NiNbSi2 (P4/nmm) / r²SCAN / heat of formation -0.59 eV atom⁻¹
Hf2Fe3Ir (P63/mmc) / r²SCAN / maximum local magnetic moment 2.43 μ_B / μ0M 0.00 T / abs((N_↑ − N_↓)/(N_↑ + N_↓)) at EF 0.00 % / energy by which FM order is favored over the best competing order -17 meV per magnetic atom
Nb3TeI7 (R3m) / DD-r2SCANH with spin-orbit coupling / smallest vertical gap relative to the band gap Eg, both from DD-r2SCANH 0.06 eV
Nb5TiC5 (Cm) / isotropic Eliashberg theory in PBEsol / isotropic Eliashberg Tc 0.0 K
Ti4BN2 (Cmcm) / r²SCAN / heat of formation -1.44 eV atom⁻¹
Ta2Ba3O8 (R-3m), gap: HSE06, wavelength: 420, thickness: 500 / an independent-particle absorption spectrum (r2SCAN, shifted to HSE06's gap) / calculated blueshift of the optical absorption onset from the electronic band gap 0.27 eV / 420 nm refractive index 1.94 / optical anisotropy Δn (420 nm) 0.021
Os5V4Mg (P4/mmm) / r²SCAN / theoretical density 14.13 g/cm3 / energy above the convex hull of competing phases 5 meV atom⁻¹ / cohesive energy 6.40 eV atom⁻¹ / N(EF) 0.70 per eV per atom
SrPt3O6 (Cmmm) / Boltzmann equation in r2SCAN / fractional contribution of intermode tunnelling to κph at T = 300 K from the phonon Boltzmann equation in r2SCAN 0.34 % / κL,max/κL,min at 300 K (r2SCAN, BTE) 1.29 / lattice thermal conductivity along the least conductive direction at 300 K (BTE, r2SCAN) 33.95 W/(m K) / mean phonon Γ/ω at 300 K (r2SCAN BTE) 0.49 % / isotropic average of the lattice thermal conductivity at 300 K at the r2SCAN level 38.5 W/(m K)